According to DFT (r2SCAN), the cobalt selenide Co2Se3 [R-3c, no. 167] has a density of states N(E) averaged over approximately E_F ± 0.4 eV of 0.377 states/eV per atom, a modulus of rigidity (Hill average) of 70.60 GPa, a VRH-averaged elastic modulus E of 176.7 GPa, an elastic tensor component C11 of 217.1 GPa, an elastic tensor component C12 of 68.68 GPa and an elastic tensor component C13 of 84.52 GPa.

At the DFT (r2SCAN) level, intermetallic Nb8Fe(010) surface [Fmmm, no. 69] (film thickness 9.7 Å) shows an avg. NN distance r_NN of 2.600 Å, a film thickness (nucleus to nucleus) of 8.223 Å and a closest atom–atom distance of 2.375 Å.

According to r2SCAN+rVV10, intermetallic Sc4Pd2Al(0001) surface [R-3m, no. 166] (film thickness 22.0 Å) (remark: doubtful: it includes the strain energy of another functional's geometry) has a surface energy per unit area of 1.12 J/m2.

According to PET-OMat-S (machine-learned potential), intermetallic Zr6GaBi2 [P-62m, no. 189] has a modulus of rigidity (Hill average) of 48.21 GPa, a VRH-averaged elastic modulus E of 124.5 GPa, an elastic tensor component C11 of 172.2 GPa, an elastic tensor component C12 of 76.25 GPa, an elastic tensor component C13 of 70.18 GPa and an elastic tensor component C33 of 129.6 GPa.

At the r2SCAN+D3(BJ)-ATM level, Ga_Pt in cesium platinum chloride Cs2PtCl4 [P4/mmm, no. 123] (1 of 4 replaced) shows a ΔE_sub of -0.29 eV.

At the DFT (r2SCAN) level, intermetallic MgZrNi2Bi2(110) surface [I-42d, no. 122] (film thickness 10.9 Å) shows a CBM depth below vacuum of 3.95 eV.

According to DFT (r2SCAN), H_i⁰ in intermetallic NbV2 [Fd-3m, no. 227] (Nb-rich case, periodic cell with 24 atoms) has a defect formation energy of -0.77 eV.

According to DFT (PBEsol), the (010) surface of MnAl2 [Fddd] (5.9 Å film) has a density of states N(E) averaged over approximately E_F ± 0.2 eV of 0.678 states/eV per atom, a spin polarization around the Fermi energy of -63.35 % and a maximum site-projected spin moment of 2.408 μ_B.

According to r2SCAN+rVV10, Zn_In in intermetallic MnRh2In [Fm-3m, no. 225] (1 of 8 replaced) (remark: not the ground state) has a ΔE_sub of 0.66 eV.

According to DFT (PBEsol), intermetallic FePd3(100) surface [I4/mmm, no. 139] (film thickness 3.8 Å) has a density of states N(E) averaged over approximately E_F ± 0.2 eV of 0.896 states/eV per atom, a spin polarization around the Fermi energy of -64.47 % and a maximum site-projected spin moment of 3.344 μ_B.

At the HLE17 level, intermetallic Ta3Cu [Pm-3n, no. 223] shows a density of states N(E) averaged over approximately E_F ± 0.4 eV of 1.136 states/eV per atom.

At the HSE12s level, the (010) surface of Rb2HOCl [P21/m] (8.8 Å film) shows a computed E_g^dir of 4.880 eV.